First-principles data

Crystal, Space group, Case, Method, Remark, Result
Al5GaN4As2, "P31m, trigonal", -, SevenNet-0 (machine-learned potential), -, bulk modulus 96 GPa
LaSb2As3, P-6m2, +1.5% biaxial strain in the (10-10) plane, LDA, -, "energy relative to the unstrained cell 3.561 meV/atom; mean in-plane stress, positive in tension 1.584 GPa"
KAgIn2S4, "I-4, tetragonal", -, LDA, -, hole mass (harmonic mean over directions) 2.337 m_e
CaPbTe2, "P4/mmm, tetragonal", "(001) biaxial strain, ε = +2.4%", PBE, without LO-TO splitting, top optical phonon 148 cm⁻¹
Cd2AsPTe6, Cm, "+1.5% uniaxial strain along [010], other dimensions held", r2SCAN+D4, -, computed band gap 0.25 eV
La2GaAlO6, "C2/m, monoclinic", -, LDA, -, mean electron mass 0.68 electron masses
ZnSiO3 ilmenite, -, -, PBE, -, computed band gap 4.01 eV
In5PAs4, "I-4m2, tetragonal", -, vdW-DF, -, energy of formation -0.25 eV per atom
SrPbNb2O6, "P4/mmm, tetragonal", -, PBEsol, -, volume 13.1 Å³ per atom
ZrMnSi, "Pnma, orthorhombic", spin-restricted, PBE, doubtful, density of states within about 0.4 eV of the Fermi level 0.995 states/eV per atom
Mn4ZnO8, "C2/m, monoclinic", -, PBE, -, energy of formation -1.60 eV per atom
Ge3Si3N8, "R-3m, rhombohedral", -, rSCAN, -, volume 9.1 Å³ per atom